We ran r²SCAN+rVV10 shifted to the HSE06 gap on Hf1 P2 S7 (space group Fddd) and found that its refractive index at long wavelengths is 2.39, its electronic permittivity is 5.74, its refractive index at 589 nm is 2.53, its birefringence at long wavelengths is 0.200, its birefringence at 589 nm is 0.251 and its Abbe number is 12.
We ran DFT-r2SCAN on Ba1 Ge1 Zn1 (space group P6₃/mmc) and found that its interband ε2 (3 eV) is 13 and its interband ε2 (5 eV) is 7.0.
We ran r²SCAN+rVV10 on La1 S1 Te2 (space group Cmcm) and found that its field gradient Vzz (La) is -3.54 ×10²¹ V/m², its field gradient's asymmetry (La) is 0.05, its quadrupole coupling size (La) is 17.6 MHz, its highest NQR line (La) is 3.77 MHz, its field gradient Vzz (S) is -3.50 ×10²¹ V/m² and its field gradient's asymmetry (S) is 0.02.
When Ag1 Br9 Mn2 Tl3 (space group P3̄m1) is calculated with r²SCAN+U+rVV10, the magnetisation is 0.24 T and the spin polarisation at Fermi level is 100 %.